compound & space group & functional & remark & net spin moment [μB per atom] \\
\hline
ThPdSn & F$\bar{4}$3m & DFT (r2SCAN) & - & 0.00 \\
Ca3La3Lu3Ir & P63/mmc & DFT (r2SCAN) & - & 0.00 \\
BaB$_6$ & Pm$\bar{3}$m & DFT (r2SCAN) & - & 0.00 \\
Li$_2$Ni$_4$In$_2$C & P4/mmm & DFT (r2SCAN) & - & 0.00 \\
GdFeF$_6$ & R$\bar{3}$ & r²SCAN+U & the magnetic order is undecided & 0.25 \\
Nb$_3$B$_4$As & P$\bar{6}$m2 & DFT (r2SCAN) & - & 0.00 \\
Fe$_7$Al & Im$\bar{3}$m & DFT (r2SCAN) & - & 2.24 \\
Sr8Ca2O9 & R-3m & DFT (r2SCAN) & - & 0.00 \\